First-principles data

SrTiO3 in the cubic Pm-3m structure with 1.23% of the O atoms replaced by F (6.2×10²⁰ cm⁻³), neutral dopants in a periodic supercell, undoped r2SCAN lattice parameters, without SOC by r²SCAN (remark: not checked against measurements; forms that distort the whole host were lower) -> change in energy with doping of the lowest level arising from valence band edge splitting -0.204 eV, spectral weight in the lowest-energy level arising from valence band edge splitting 11 %, doping-induced shift of the second-lowest VBM-derived level -0.016 eV, spectral weight w of the second-lowest-lying state split from the VB edge 87 %
cubic BN (F-43m) with Mg on 1.56% of the B sites (1.3×10²¹ cm⁻³), periodic array of neutral dopants, at the undoped r2SCAN lattice, no spin-orbit coupling by TASK on r²SCAN geometries (remark: not checked against measurements; its carriers are neither clearly free nor bound; the valence band edge is ill-defined) -> dopant-induced shift ΔE of the lowest-lying sublevel of the minority-spin valence-band edge -0.327 eV, VBM spectral weight in the lowest of its split levels (minority spin) 36 %, dopant-induced shift ΔE of the second-lowest sublevel of the minority-spin valence-band edge 0.262 eV, spectral weight of the second-lowest minority-spin level derived from the valence-band edge 62 %
Fd-3m diamond containing 2.8×10²¹ cm⁻³ of substitutional Te (1.56% of all C sites), neutral impurities periodically arranged on sites of 3m symmetry, undoped crystal's r2SCAN cell dimensions, no spin-orbit interaction by LAK on r²SCAN geometries (remark: not checked against measurements; another form is close in energy, and other methods may prefer it) -> change in energy with doping of the lowest level arising from valence band edge splitting 0.106 eV, spectral weight in the lowest-energy level arising from valence band edge splitting 59 %, doping-induced shift of the second-lowest VBM-derived level 0.148 eV, spectral weight w of the second-lowest-lying state split from the VB edge 30 %
ZnSe (F-43m) with 6.25% of the Se atoms replaced by Sb (1.4×10²¹ cm⁻³), neutral dopants in a periodic supercell, undoped r2SCAN lattice parameters, without SOC by TASK on r²SCAN geometries (remark: not checked against measurements; its carriers are neither clearly free nor bound; the valence band edge is ill-defined) -> dopant-induced shift ΔE of the lowest-lying sublevel of the minority-spin valence-band edge -0.344 eV, VBM spectral weight in the lowest of its split levels (minority spin) 41 %, dopant-induced shift ΔE of the second-lowest sublevel of the minority-spin valence-band edge 0.631 eV, spectral weight of the second-lowest minority-spin level derived from the valence-band edge 56 %